When ordered Cd0.5Hg0.5Te0.75S0.25 in P1, no. 1 is calculated with hybrid DFT (HSE06), the formation enthalpy is -0.42 eV per atom.